Computed values

AgCaLaTe3 (010) surface (#11), thickness t = 10.8 Å
functional: DFT-PBEsol
ionization potential: 4.75 eV

LaYGaAl (F-43m)
functional: r2SCAN+SOC
density of states within about 0.4 eV of the Fermi level: 0.426 states/eV per atom

Zr2WMoS8 (Pm), Ta substituting for Zr (site 2 of 2), 1 in 8
functional: HSE06+D3(BJ)
remark: doubtful: it includes the strain energy of another functional's geometry
substitution energy: 0.57 eV

Sc5Si2Te (#69), Se_Te, 1/4 substitution
functional: DFT-HSE06
density of states within about 0.4 eV of the Fermi level: 0.888 states/eV per atom

CoFe4Ni11 (#12), neutral V_Fe (next to 1 Co and 11 Ni), pure-element reservoirs, 48-atom supercell
functional: DFT-PBEsol
formation energy: 1.88 eV

C2Ge2SiSn3 (#6)
functional: PET-OMat-S (machine-learned potential)
remark: doubtful: the cell and its end members may not have kept one structure
energy of mixing from Ge5SiC2 and Sn5SiC2 in the Pm structure: 51.97 meV/atom

rock-salt scandium(III) nitride
functional: DFT (LDA)
calculated gap between filled and empty levels: 0.177 eV

LuBiO3 (R3c), (11-20) surface, 11.8 Å film
functional: HISS
ionization potential: 6.89 eV

Y3Pd4Ga4 (C2/m), Pb substituting for Ga, 1 in 12
functional: SevenNet-0 (machine-learned potential)
substitution energy: 0.83 eV

HfKO3 (#12)
functional: DFT-HSE06
formation energy: -2.60 eV/atom

N4Sc2Zr3 (10-10) surface (#164), thickness t = 11.1 Å
functional: DFT-r2SCAN
work function: 3.49 eV

I12RuY7 (#148), Lu_Y (6-fold site), 1/14 substitution
functional: DFT-r2SCAN
density of states within about 0.4 eV of the Fermi level: 0.380 states/eV per atom
spin polarisation near the Fermi level: -25.05 %
net spin moment of the cell: 2.004 μB
largest spin moment on one atom: 0.084 μB